DFT results

Within r2SCAN ΔSCF on r2SCAN+rVV10 geometries, a C atom (in C9H23HfN2O; bonded to 3 H and C; one of 4 alike) of the adsorbed product of the step O-Hf(NEtMe)3* + iPrOH → O-Hf(NEtMe)2(OiPr)* + HNEtMe (earlier: Hf(NEtMe)4 binds at O-H and loses NEtMe as HNEtMe) on (101) face of alpha-cristobalite SiO₂ carrying 4.9 hydroxyls per square nanometre as single silanols (coverage 0.61 per nm²) (remark: not checked against measurements; the product may have lower forms) is found to have a core-level C 1s binding-energy shift relative to C bonded to 3 H and C in gaseous iPrOH, a mean over 2 such atoms of -0.74 eV, an initial-state part of the C 1s shift (relative to C bonded to 3 H and C in gaseous iPrOH, a mean over 2 such atoms) of 0.26 eV and a final-state (screening) part of the C 1s shift (relative to C bonded to 3 H and C in gaseous iPrOH, a mean over 2 such atoms) of -1.00 eV.